DFT results

Q: What does GGA-PBEsol give for a (11-20) slab of ScS (P6_3/mmc) (7.2 Å thick film)?
A: The density of states within about 0.4 eV of the Fermi energy is 0.677 states/eV per atom.

Q: What does DD-RSH-CAM give for iodine on the bromine site (site 1 of 2) in Na2AgSbBr6 (R3) (1 in every 24 substituted)?
A: The calculated largest energy gap near the Fermi level is 3.568 eV and the calculated HOMO-LUMO gap is 3.568 eV.

Q: What does HSE06+D3(BJ) give for antimony on the molybdenum site in WMoS2Te2 (P2_1/m) (1 in every 4 substituted)?
A: The density of states within about 0.4 eV of the Fermi energy is 0.192 states/eV per atom.

Task: estimate the PET-OMat-S (machine-learned potential) result for a (110) slab of In8Sn3 (C2/m) (13.0 Å thick film).
Answer: γ_surf 0.34 J m-2